## In3GaTe3S [No. 1]
DFT (LDA) results
volume: 25.9 Å3/atom

## La3AuZn2 [No. 123], (110) slab, 7.9 Å film
HISS results
workfunction: 3.12 eV